DFT results

crystal, space group, system, theory, remark, result
trigonal Pb2SnS2Te, "P-3m1, No. 164", -, PET-MAD-S 1.6 (machine-learned potential), -, volume 28.7 Å^3/atom
trigonal Ba-Pt-Ni compound Ba6PtNi, "P-31c, No. 163", "palladium on the platinum site, 1 out of 4", HSE06, -, average DOS within approximately ±0.4 eV of the Fermi level 0.702 states/eV per atom
CeZnPO, R-3m, "S substituting for O, 1 in 8", PBEsol, -, energy of substitution 3.79 eV
orthorhombic Al4P3As, "Amm2, No. 38", "neutral arsenic vacancy defect, 32-site supercell", PBEsol+D3, "doubtful: the moment doesn't fit the electron count, so bands are partly filled on this k-mesh", total magnetization of the cell 0.556 μB; max. atomic spin moment m_s 0.118 μB
BaAuGa2, -, "(001) film, about 14 Å thick (on the ordered crystal's own axes), with In for the outermost Ga", optB88-vdW, -, work function Φ 3.95 eV
hexagonal SrAs (strontium arsenide), "P-6m2, No. 187", "(11-20) slab, 14.4 Å thick", PBEsol, doubtful, average DOS within approximately ±0.2 eV of the Fermi level 0.266 states/eV per atom
ZnAlNO, Pmc21, -, PBEsol, -, computed widest DOS gap near the Fermi level E_F 1.921 eV; computed HOMO-LUMO gap 1.921 eV
SeO2, Pmc21, "Bi substituting for Se (site 2 of 2), 1 in 8", CAM-B3LYP, -, computed HOMO-LUMO gap 5.216 eV; total magnetization of the cell 1 μB; max. atomic spin moment m_s 0.704 μB
LaYZn4Ga4, Cmmm, -, r2SCAN, -, computed band-gap energy 0.00 eV
tetragonal AuAg5Te8 (gold silver telluride), "I-4, No. 82", "neutral antisite gold on the silver sublattice (next to 4 Te), 28-atom cell, μ_i = μ_i(pure element)", LDA, doubtful: it includes the strain energy of another functional's geometry, E_form 0.11 eV
Zr2VSe6 (zirconium vanadium selenide), -, "neutral antisite zirconium on the vanadium sublattice in a sheet, 36-site supercell", r2SCAN, -, thickness between the outermost atoms 3.208 Å; average displacement of first-nearest-neighbor atoms away from the defect site 0.126 Å; largest displacement magnitude among host-lattice atoms 0.130 Å
tetragonal Ni-Al compound NiAl5(110) surface, "P4/mmm, No. 123", 9.9 Å thick, r2SCAN+rVV10, -, work function Φ 4.43 eV
orthorhombic Ir-Co-Ni-Al compound IrCoNiAl3(010) surface, "Amm2, No. 38", 8.2 Å thick, HSE06, doubtful: it includes the strain energy of another functional's geometry, surface energy 1.96 J/m^2
monoclinic FrLi2AgS2 (francium lithium silver sulfide), "C2/m, No. 12", -, PET-MAD-S 1.6 (machine-learned potential), -, Hill shear modulus 4.66 GPa; VRH Young's modulus 12.11 GPa; highest phonon frequency at q = 0 for the cell used in the calculation 592.0 cm-1; ν_H 0.299; longitudinal wave velocity of the polycrystalline aggregate 2.175 km/s; isotropic aggregate V_S 1.164 km/s
hexagonal Ba-Ag-Bi compound BaAgBi, "P63/mmc, No. 194", "lanthanum on the barium site, 1 out of 8", HSE06, doubtful: it includes the strain energy of another functional's geometry, energy of substitution 0.64 eV
W3Mo3Pt2, P4mm, "Mn substituting for W (next to 2 Mo, 4 Pt and 6 W), 1 in 12", HSE06, -, average DOS within approximately ±0.4 eV of the Fermi level 0.611 states/eV per atom; spin polarization near E_F -2.31 %; total magnetization of the cell 3.201 μB; max. atomic spin moment m_s 4.101 μB
CoGa2, I4/mmm, "(100) surface, 7.9 Å film", PBEsol, -, surface energy 1.48 J/m^2
monoclinic Sc6Te5 (scandium telluride), "C2/m, No. 12", -, HSE06, -, ΔE_f -1.06 eV per atom
tetragonal Sc2As (scandium arsenide), "P4/nmm, No. 129", "(001) slab, 14.8 Å thick", vdW-DF-cx, doubtful: it includes the strain energy of another functional's geometry, surface energy 1.27 J/m^2
trigonal Sc2O (scandium oxide), "P-3m1, No. 164", "(11-20) slab, 6.4 Å thick", HSE06, -, average DOS within approximately ±0.2 eV of the Fermi level 0.387 states/eV per atom
monoclinic Ta2CrS6 (tantalum chromium sulfide), "C2/m, No. 12", -, r2SCAN+D3(BJ), -, average layer-to-layer distance 5.970 Å
Nb-Ru-Al compound Nb2RuAl3, -, "slab model of the (10-10) surface, about 13 Å thick, orientation given in the ordered crystal's axes, with titanium in place of the outermost aluminum", r2SCAN, -, average DOS within approximately ±0.2 eV of the Fermi level 0.649 states/eV per atom
tetragonal B3N2As, "I-4m2, No. 119", "neutral native nitrogen interstitial, 30-atom cell, μ_i = μ_i(pure element)", HSE06, doubtful: it includes the strain energy of another functional's geometry, E_form 1.45 eV
orthorhombic Sr2Cu3O5 (strontium copper oxide), "Cmmm, No. 65", "cobalt on the copper site (site 1 of 2), 1 out of 12", r2SCAN, -, unit-cell edge length a 3.930 Å; cell parameter along the b axis 19.28 Å; c-axis length 3.479 Å; mean dopant-site bond length (CN = 4) 1.933 Å; volumetric strain based on volume per atom 0.226 %
rhombohedral Fe3Te4 (iron telluride), "R-3, No. 148", "chlorine on the tellurium site (3-fold site), 1 out of 16", GAM, doubtful: it includes the strain energy of another functional's geometry, energy of substitution -0.85 eV
orthorhombic Cs3NaTe4 (cesium sodium telluride), "Immm, No. 71", "(010) slab, 9.7 Å thick", r2SCAN+D3(BJ), doubtful: it includes the strain energy of another functional's geometry, surface energy 0.39 J/m^2
tetragonal Hf2As (hafnium arsenide), "P4/nmm, No. 129", -, r2SCAN, -, volume 19.0 Å^3/atom
Au3Al2, Pnma, "(100) surface, 6.0 Å film", r2SCAN, -, work function Φ 4.42 eV
ScAsTe, -, "slab model of the (010) surface, about 8 Å thick, orientation given in the ordered crystal's axes, with antimony in place of the outermost arsenic", HSE06, -, computed band-gap energy 0.00 eV
triclinic HfZr2Se4 (hafnium zirconium selenide), "P1, No. 1", -, r2SCAN, -, computed band-gap energy 0.00 eV
orthorhombic Zr-Ag-Zn-Sn compound ZrAgZnSn, "Pmmm, No. 47", "neutral antisite zirconium on the zinc sublattice, 32-site supercell", BEEF-vdW, -, average DOS within approximately ±0.4 eV of the Fermi level 0.423 states/eV per atom
Al5P2Sb3, I-4m2, "(100) surface, 6.2 Å film", mBEEF, doubtful: it includes the strain energy of another functional's geometry, surface energy 0.75 J/m^2